Simulation summary

am-HfO₂ with a surface OH concentration of 6.7 per nm², F atom (bonded to C) of intact adsorbed CH2F2, at a coverage of 0.84/nm² by HSE06 ΔSCF on r2SCAN+rVV10 geometries (remark: its lab check passed, but had no case like this; one small patch, and a learned potential made the glass) => EB(F 1s) (adsorbate-free surface E_vac = 0, calibrated to one experimental line) 692.62 eV